Calculated properties

crystal  case  theory  remark  log10 of the reverse rate constant in s⁻¹ at 300 °C, per site at unit coverages
Hf(NH3)Br3* fragmentation step giving HfBr3* + NH3* on a HfN(100) slab with an Hf/N mixed termination  -  harmonic transition-state theory on RPBE//rev-vdW-DF2  a lower minimum than the products' lies just after the saddle  7.0
the reaction Ru(C6H6)(chd)* → Ru(cyclo[CCHCHCHCHCH])(chd)* + H* on Ru(0001) precovered with 3.8 CO per nm²  1.59 nm² cell, chd: 1,3-cyclohexadiene  harmonic transition-state theory on optB88-vdW//rev-vdW-DF2  the same calculation in rev-vdW-DF2 missed its lab check on clean surfaces' barriers; an adsorbate's ring lies on the surface, and has nearly left its metal  -13.8